| crystal | space group | case | functional | result |
|---|---|---|---|---|
| Fe3Pd4Cu | P4/mmm | - | r²SCAN | crystal density 10.03 g/cm³; formation energy with respect to competing phases 23 meV atom⁻¹; cohesive energy 4.41 eV atom⁻¹; density of states at the Fermi level 0.59 per eV per atom |
| Hg7Cd5 | C2/m | - | r²SCAN | crystal density 11.22 g/cm³; formation energy with respect to competing phases 16 meV atom⁻¹; cohesive energy 0.70 eV atom⁻¹; density of states at the Fermi level 0.32 per eV per atom |
| AlSiP3 | Pnma | - | r²SCAN | crystal density 2.77 g/cm³; formation energy with respect to competing phases 13 meV atom⁻¹; cohesive energy 4.07 eV atom⁻¹ |
| Hg5I2 | C2/m | - | r²SCAN | crystal density 8.93 g/cm³; formation energy with respect to competing phases 9 meV atom⁻¹; cohesive energy 0.85 eV atom⁻¹ |
| Mn15Ni16Zn | Fm-3m | - | r²SCAN | crystal density 7.66 g/cm³; formation energy with respect to competing phases 1 meV atom⁻¹; cohesive energy 4.18 eV atom⁻¹; density of states at the Fermi level 0.47 per eV per atom |
| Lu7Ta8SbO32 | C2 | - | r²SCAN | crystal density 9.50 g/cm³; formation energy with respect to competing phases 13 meV atom⁻¹; cohesive energy 7.28 eV atom⁻¹ |
| GdWGe | P4/nmm | - | r²SCAN | crystal density 11.34 g/cm³; formation energy with respect to competing phases 202 meV atom⁻¹; cohesive energy 5.70 eV atom⁻¹; density of states at the Fermi level 0.49 per eV per atom |
| Na4WO5 | P-1 | - | r²SCAN | crystal density 4.98 g/cm³; formation energy with respect to competing phases -131 meV atom⁻¹; cohesive energy 4.82 eV atom⁻¹ |
| AgZn2GaS4 | I-4 | - | r²SCAN | crystal density 4.42 g/cm³; formation energy with respect to competing phases 22 meV atom⁻¹; cohesive energy 3.34 eV atom⁻¹ |
| RbAg3Ge2 | Pmmn | - | r²SCAN | crystal density 6.06 g/cm³; formation energy with respect to competing phases 184 meV atom⁻¹; cohesive energy 2.78 eV atom⁻¹; density of states at the Fermi level 0.21 per eV per atom |
| Bi3InO7 | C2221 | - | r²SCAN | crystal density 8.91 g/cm³; formation energy with respect to competing phases 87 meV atom⁻¹; cohesive energy 3.89 eV atom⁻¹ |
| cesium trivanadate (CsV3O8) | P21/m | - | r²SCAN | crystal density 3.88 g/cm³; formation energy with respect to competing phases -19 meV atom⁻¹; cohesive energy 5.64 eV atom⁻¹ |
| Nb3Al2O | P4132 | - | r²SCAN | crystal density 6.64 g/cm³; cohesive energy 5.85 eV atom⁻¹; density of states at the Fermi level 0.48 per eV per atom |
| LaBiSe | P4/nmm | - | r²SCAN | crystal density 7.95 g/cm³; formation energy with respect to competing phases -60 meV atom⁻¹; cohesive energy 4.57 eV atom⁻¹; density of states at the Fermi level 0.08 per eV per atom |
| Ta2Se | P4/nmm | - | optB86b-vdW | crystal density 12.93 g/cm³; formation energy with respect to competing phases -10 meV atom⁻¹; density of states at the Fermi level 0.65 per eV per atom |
| InSbS | C2/m | - | rev-vdW-DF2 | crystal density 5.05 g/cm³; formation energy with respect to competing phases 54 meV atom⁻¹ |
| Pt3Ge | I4/mcm | - | GGA-PBEsol | crystal density 18.17 g/cm³; formation energy with respect to competing phases -34 meV atom⁻¹; density of states at the Fermi level 0.20 per eV per atom |
| In3Se2S2 | C2/m | - | r2SCAN+rVV10 | crystal density 5.71 g/cm³; formation energy with respect to competing phases 33 meV atom⁻¹; cohesive energy 3.45 eV atom⁻¹; density of states at the Fermi level 0.17 per eV per atom |
| NaC2N3 | P21/c | - | r²SCAN | crystal density 1.98 g/cm³; formation energy with respect to competing phases 37 meV atom⁻¹; cohesive energy 5.32 eV atom⁻¹ |
| HfNi4Pd | F-43m | - | r²SCAN | crystal density 11.43 g/cm³; formation energy with respect to competing phases -14 meV atom⁻¹; cohesive energy 5.28 eV atom⁻¹; density of states at the Fermi level 0.79 per eV per atom |
| Pt5Cu | C2/m | - | r²SCAN | crystal density 19.49 g/cm³; formation energy with respect to competing phases 36 meV atom⁻¹; cohesive energy 5.45 eV atom⁻¹; density of states at the Fermi level 1.33 per eV per atom |
| NaNdTi2O6 | Pmc21 | - | r²SCAN | crystal density 5.22 g/cm³; formation energy with respect to competing phases -25 meV atom⁻¹ |
| LiVP4O12·6H2O | C2/c | - | r2SCAN+rVV10 | crystal density 2.37 g/cm³; formation energy with respect to competing phases 59 meV atom⁻¹; cohesive energy 4.51 eV atom⁻¹ |
| Zr2PS | R3m | - | r²SCAN | crystal density 5.53 g/cm³; formation energy with respect to competing phases 100 meV atom⁻¹; cohesive energy 6.04 eV atom⁻¹; density of states at the Fermi level 0.68 per eV per atom |
| Zn2BeO3 | Imm2 | - | r2SCAN+rVV10 | crystal density 5.29 g/cm³; formation energy with respect to competing phases 60 meV atom⁻¹; cohesive energy 4.69 eV atom⁻¹ |
| CrCu48Sn15 | Fmm2 | no spin | r²SCAN | crystal density 9.11 g/cm³; cohesive energy 3.67 eV atom⁻¹; density of states at the Fermi level 0.356 per eV per atom |
| C6O10N10F2 | P21/c | - | r2SCAN+rVV10 | crystal density 2.02 g/cm³; formation energy with respect to competing phases 909 meV atom⁻¹; cohesive energy 4.48 eV atom⁻¹ |
| Ti4BN2 | C2/m | - | r²SCAN | crystal density 4.76 g/cm³; formation energy with respect to competing phases 104 meV atom⁻¹; cohesive energy 6.29 eV atom⁻¹; density of states at the Fermi level 0.42 per eV per atom |
| YMgIr | Pnma | - | r²SCAN | crystal density 8.28 g/cm³; formation energy with respect to competing phases -43 meV atom⁻¹; cohesive energy 5.03 eV atom⁻¹; density of states at the Fermi level 0.41 per eV per atom |
| RbCaBr3 | Pnma | - | r2SCAN+rVV10 | crystal density 3.71 g/cm³; formation energy with respect to competing phases -30 meV atom⁻¹; cohesive energy 3.72 eV atom⁻¹ |
| potassium metaarsenate (KAsO3) | P212121 | - | r²SCAN | crystal density 3.06 g/cm³; formation energy with respect to competing phases 10 meV atom⁻¹; cohesive energy 4.11 eV atom⁻¹ |
| Zr3Rh4Si4 | Immm | - | r²SCAN | crystal density 7.71 g/cm³; formation energy with respect to competing phases 14 meV atom⁻¹; cohesive energy 6.32 eV atom⁻¹; density of states at the Fermi level 0.51 per eV per atom |